Q: What does r2SCAN give for Sc3RhNi2SiGe2 (Amm2, no. 38)?
A: The mean Si–neighbor distance (9 nearest neighbors) is 2.539 Å.